| compound | symmetry | system | method | remark | result | lab value |
|---|---|---|---|---|---|---|
| half-Heusler IrMnSb | F-43m, #216 | (111) in-plane biaxial strain of +0.75% | WC | - | electronic density of states near the Fermi level (within about 0.2 eV) 0.434 states/eV per atom; avg. Fermi velocity vF 4.249 10⁵ m/s; spin polarisation near the Fermi level 68.06 %; largest atomic spin magnetic moment 3.154 Bohr magnetons | - |
| cubic GaAs | - | - | DFT (LDA) | - | calculated electronic band gap 0.4 eV | band gap 1.43 eV (zincblende) |
| monoclinic CdAl4O7 | C2/c, #15 | under uniaxial strain of -1.2% in the [100] direction | WC | - | calculated Eg (direct) 3.086 eV | - |
| rhombohedral LaSb5O12 | R-3m, #166 | (0001) in-plane biaxial strain of +2.4% | DFT-PBEsol | doubtful | hole eff. mass (directional harmonic avg.) 2.029 mₑ | - |